Calculated properties

Formula & Case & Theory & Remark & Ge-H Wiberg bond order (bond to the leaving group) & Intrinsic atomic orbital charge on the central Ge [e] & Intrinsic atomic orbital charge on the leaving H [e] & Ge-O Wiberg bond order (forming bond) \\
\hline
transition state in the aqueous oxidation of the Ge-H bond of Ge(GeH3)3-H (a cluster model of germanium) by peracetic acid with HF & 3 further explicit waters, etchant at 1 mol/L, its parts already together, one-step oxidation; at this point: Ge-O forms, H-O forms, Ge-H breaks and O-O breaks & ωB97M-V/SMD//B3LYP-D4 & probably too high, as this functional overestimates saddles with a long O-O bond & 0.70 & 0.05 & 0.02 & 0.10 \\